Calculated properties

1. Ir2PtPdSi4 (Pm), +0.8% biaxial strain in the (001) plane: r2SCAN volume 14.8 Å³ per atom